Task: estimate the r2SCAN+SOC result for an Ir(0001) slab [P63/mmc] (11.1-Å-thick slab).
Answer: work function 5.65 eV
When Ir (fcc, Fm-3m) is measured, the work function is 5.27 eV (298 K).

Q: What does vdW-DF-cx give for Ca3FeN3 [Cmcm] (remark: doubtful: it includes the strain energy of another functional's geometry)?
A: The energy of formation is -1.13 eV/atom.

Task: estimate the TASK result for an Al-on-In substitution (next to 3 As and 1 P) in In2Ga3PAs4 [Cm] (sublattice concentration 1/6).
Answer: calculated widest gap near the Fermi level 1.405 eV and calculated gap between filled and empty levels 1.405 eV

Q: What does PBEsol give for a SrRh2Zn2(100) slab [I4/mmm] (8.5-Å-thick slab)?
A: The work function is 3.85 eV.

Task: estimate the TM result for a neutral Rh vacancy in AgRhF5 [C2/c] (28-atom cell).
Answer: density of states within about 0.4 eV of the Fermi level 0.552 states/eV per atom, spin polarisation near the Fermi level -37.26 %, net spin moment of the cell 3.005 μB and largest spin moment on one atom 0.638 μB

Q: What does r²SCAN give for a LiBi3O4At2(110) slab [Amm2] (7.9-Å-thick slab)?
A: The calculated smallest direct gap is 1.346 eV.

Task: estimate the AM05 result for a LaZnPO(101) slab [P4/nmm] (7.3-Å-thick slab).
Answer: ionization energy 2.85 eV

Task: estimate the PBEsol+DMFT result for HfZrRuCo [F-43m].
Answer: largest lasting moment of a d shell in the paramagnet 0.637 μB, largest instantaneous moment of a d shell 1.516 μB and mass enhancement of the quasiparticles 1.927

Task: estimate the DD-RSH-CAM result for a neutral Na vacancy (site 4 of 4) in Na4FeO3 [Cc] (32-atom cell).
Answer: largest spin moment on one atom 3.718 μB

Task: estimate the HSE06 result for a Cd-on-Ga substitution (site 2 of 4) in Sr3Ga8 [C2/m] (sublattice concentration 1/24).
Answer: substitution energy 0.63 eV

Q: What does MACE-MPA-0 (machine-learned potential) give for Zr2Ta3Fe [R-3m]?
A: The shear modulus (Hill average) is 56.00 GPa, the Young's modulus (Hill average) is 148.5 GPa, the elastic constant C11 is 228.9 GPa, the elastic constant C12 is 100.7 GPa, the elastic constant C13 is 108.7 GPa and the elastic constant C33 is 191.0 GPa.

Q: What does PBEsol give for CuAg3Al4O8 [R-3m]?
A: The elastic constant C33 is 514.8 GPa, the elastic constant C44 is 25.12 GPa, the highest zone-centre vibration of the computed cell is 708.5 cm⁻¹, the energy of mixing from CuAlO2 and AgAlO2 in the R-3m structure is 10.60 meV/atom and the Poisson's ratio (Hill average) is 0.324.